According to r2SCAN, a substitutional aluminum impurity at the silicon site next to antisite silicon on the nitrogen sublattice in β-silicon nitride (3-coordinate N site, mean N–Si bond length 1.73 Å, spin-only moments 1 μB (charge +3) and 0 μB (charge +2), charge +2 in a higher-lying local minimum) (remark: one charge is never the lowest (negative U); such values missed their lab check) has a structural relaxation energy of the q = +3 state from the atomic positions of the q = +2 state of 1.05 eV, a Huang–Rhys factor S for relaxation in charge state +3 from the geometry of charge state +2 of 18, a ħω_eff, charge state q = +3, along the +3/+2 configuration coordinate of 51 meV, a structural relaxation energy of the q = +2 state from the atomic positions of the q = +3 state of 1.18 eV, a Huang–Rhys factor S for relaxation in charge state +2 from the geometry of charge state +3 of 23 and a ħω_eff, charge state q = +2, along the +3/+2 configuration coordinate of 45 meV.

According to RPBE//rev-vdW-DF2, SiH3SiHSiH3 adsorbed on Ni/Si-terminated NiSi(111) precovered with 2.6 PF3 per nm² (1.16 nm² cell) (remark: the same calculation in rev-vdW-DF2 missed its lab check on clean surfaces) has an energy of formation from SiH4(g) and H2(g) of 0.47 eV and an E_ads − E_ads(clean surface), positive if weaker of 0.78 eV.

At the r2SCAN level, a substitutional platinum impurity at the niobium site in ζ-niobium pentoxide (remark: the spin is unsure) shows an unpaired electron number in the q = +2 state of 3, an unpaired electron number in the q = +1 state of 2, an unpaired electron number in the q = 0 state of 1, an unpaired electron number in the q = -1 state of 0.0, a μ_Pt in the PAW sphere at defect charge state q = +2 of 0.71 μB and a μ_Pt in the PAW sphere at defect charge state q = +1 of 0.57 μB.

At the LAK + Landauer transport level, Mg at the Σ11 STGB (boundary plane (332), tilt axis [1-10]) in fcc Cu (substitutional solute on the Cu site, 3.34 atoms nm⁻²) (remark: the same calculation in r2SCAN missed its lab check on pure metals' clean boundaries; may not be converged) shows a segregation-induced change in GB specific resistance of -0.001 fΩ m², a RA of 0.186 fΩ m², a mean electron reflectance of 17.2 % and a Landauer conductance per unit cross-sectional area of 0.9276 ×10¹⁵ S/m².

According to LAK with a full core hole on r2SCAN geometries, a hydroxyl's O at interstitial H (charge +1) in a-InGaZnO (In:Ga:Zn = 1:1:4) (remark: such values missed their lab check; a learned potential made the glass; most sites include a lasting rearrangement of the glass) has an O K-edge XANES onset energy shift with respect to the same atom in the defect-free host, averaged over the 4 sites where the absorber is bonded to 1 Ga and 2 Zn of 1.88 eV, an O K-edge XANES onset energy shift with respect to the same atom in the defect-free host, averaged over the 6 sites where the absorber is bonded to 1 In and 2 Zn of 1.98 eV, a per-atom defect-induced shift of the O K-edge onset, averaged over the 5 O sites coordinated by 3 Zn of 1.88 eV, a ⟨ΔE_centroid⟩ (O K-edge XAS, same atom with defect minus without, mean over 23 sites) of 0.95 eV, a minimum signed shift among 23 sites of the O K-edge NEXAFS centroid from that of the same atom in the defect-free cell of 0.46 eV and a shift in the centre of gravity of the O K-edge absorption with respect to the same atom in the absence of the defect, maximum across 23 sites of 1.51 eV.

At the r2SCAN with HSE06 band edges level, a substitutional nickel impurity at the aluminum site in magnesium aluminate spinel (remark: less sure for a partly filled d or f shell; the host's gap may be too narrow; this method missed its lab check) shows a charge-state transition level (0/1+) referenced to the VBM of 2.32 eV, a charge-state transition level (0/1+) under the CBM of 4.86 eV, a charge-state transition level (1-/0) referenced to the VBM of 3.09 eV and a charge-state transition level (1-/0) under the CBM of 4.09 eV.

According to r2SCAN, a Zn atom (bonded to 4 O; 3.99 Å from the defect) at an O vacancy with one H 4.0 Å away (charge -1; as H on metal; the missing O was bonded to 1 Ga and 2 Zn; the metals nearest to the vacant site are Zn at 1.4 Å, Zn at 1.7 Å, Ga at 2.1 Å, Ga at 3.1 Å and Zn at 3.2 Å) in amorphous GaZnO_x (Ga/Zn = 1/2) (remark: not checked against measurements; a learned potential made the glass; metals trap two of the electrons, and in HSE06 such forms are almost never as stable as charge +1; without the cell's charged background, about 0.2 eV higher per unit of positive charge; with the core hole its sign may differ) has an initial-state Zn 1s core-level binding energy shift relative to the Zn average in the defect-free film of -0.13 eV and a ΔEB(Zn 1s, initial state) with respect to the same site in the defect-free cell of 0.07 eV.

According to r2SCAN+rVV10, a surface O atom (bonded to H and 3 Hf; donating an H bond to Cl; 1.1 Å below the adsorbate-free surface's top heavy atom) beside reacted SiMe2Cl2 (split into C2H6ClSi (on Hf and O) and Cl (on Hf)) on hydroxylated monoclinic HfO2(-111) surface (2.3 terminal OH/nm², 2.3 bridging OH/nm²) (at a coverage of 0.76/nm²) (remark: other products may be lower) has a d(O–H) of 0.98 Å, a shortest O-Hf bond distance of 2.20 Å, a d_max(O–Hf) of 2.43 Å and a d(H···Cl) of the donated H-bond of 2.27 Å.

According to RPBE, W at the Σ9 (114)[1-10] symmetric tilt grain boundary in fcc Rh (0.82 solute atoms per nm²) (remark: the same calculation in r2SCAN missed its lab check) has a solute segregation energy from its most stable site in bulk Rh to the most favourable segregation site (negative for exothermic segregation) of -0.14 eV.

According to r2SCAN+rVV10, lone niobium atom on a free-standing one-layer 1H-WSe2 membrane with a top-side Se vacancy dimer (initial adsorption site, atom arriving from below) has a net Bader charge of Nb of 1.05 e, a site-projected moment of Nb (Hirshfeld scheme) of 1.50 μB, a M_tot of 3 μB, a shortest Nb–Se distance d_min of 2.41 Å and a shortest Nb–W distance d_min of 2.61 Å.

At the PBE0-D3(BJ)/SMD//B3LYP-D4 level, the aqueous cleavage of the Zr-O bond of Zr(OH)3-OZr(OH)3 (a cluster model of ZrO2) by oxalic acid (3 further explicit waters, etchant at 1 mol/L, an alternative to the lowest path found, a path on which the metal first binds the new group) (remark: this method missed its lab check; the vibrations don't confirm a saddle; the metal has fewer neighbors than in many solids, so may react far more easily than its film; the metal may hold too few waters; ωB97M-V's barriers on metals are below measured ones; forms with a further bridge, which can be much lower, were left out) shows a Gibbs free energy of activation ΔG‡ at 25 °C for the greatest climb from the reactants or any previously reached minimum of 45.4 kJ/mol.

According to DD-PBE0 on HSE06 geometries, a substitutional gold impurity at the hafnium site in ordered Hf0.5Zr0.5O2 [Pc, monoclinic] (polar orthorhombic phase, Hf and Zr in alternate (001) planes, charge -2, spin 1/2, about C1 symmetry, nucleus: Au with 4 O at 2.09 to 2.24 Å, part of the defect and with the most spin) (remark: transition-metal guests' couplings missed their lab check; the orbital term is left out, and may be large) has a ¹⁹⁷Au Fermi contact term a_iso of -190 MHz and a ¹⁹⁷Au anisotropic hyperfine coupling b (A∥ = a + 2b) of -25.6 MHz.

According to r2SCAN on r2SCAN+rVV10 geometries, a C atom (in CH3O; bonded to 3 H and O) of reacted MeOH (split into CH3O (on Si) and H (on C)) on unterminated 4H-SiC(11-20) surface (at a coverage of 0.93/nm²) (remark: other products may be lower) has a Bader charge on C in the ground state of 0.46 e, a q_Bader(C) with the core hole (hole charge included) of -0.56 e and a screening electrons gained by the adsorbate with the core hole (Bader count, which overstates charge transfer) of 0.16.

According to transition-state theory on rev-vdW-DF2//r2SCAN+rVV10, the ligand transfer F* + HBr → Br* + HF, which hands Br to a top Si atom (originally bonded to 3 O and 1 F) on α-cristobalite SiO2(101) with 4.9 F per nm² (1.63 nm² cell) (remark: r2SCAN+rVV10 missed its lab check on barriers) has a base-10 logarithm of the forward rate per unoccupied site in s⁻¹, from the gas at 1 Torr, 150 °C of -15.8, a base-10 logarithm of the forward rate per unoccupied site in s⁻¹, from the gas at 1 Torr, 250 °C of -12.3, a base-10 logarithm of the forward rate per unoccupied site in s⁻¹, from the gas at 1 Torr, 350 °C of -9.9, a log10 of the rate constant (s⁻¹) from the adsorbed state at 150 °C of -8.6 and a log10 of the rate constant (s⁻¹) from the adsorbed state at 250 °C of -4.8.

At the r2SCAN+rVV10 level, antipolar orthorhombic (Pbca) HfO2 doped with 12.5 cat.% Ti (Hf28Ti4O64 SQS supercell, one configuration, matched to the polar phase's (111) plane at +2% biaxial strain, own lowest-energy orientation) shows a mean Bader charge on Ti atoms of 2.36 e, a mean Bader charge on Hf atoms of 2.73 e and a mean Bader charge on O atoms of -1.34 e.

At the r2SCAN+rVV10 level, the reaction Al-O + H2 → Al-H + H-O of one molecule with one Al-O bond in Al2SiO5 (amorphous) (a single typical 1.76 Å bond between the attacked Al (bound to 4 O) and the leaving O (bound to 3 Al, angles to the bond 114° and 128°)) (remark: this method missed its lab check on reaction energies; a learned potential made the glass; the search is unsure in glasses with a metal; the attacked bond doesn't fully break) shows an E(product) − E(empty glass) − E(free molecule) of 2.06 eV.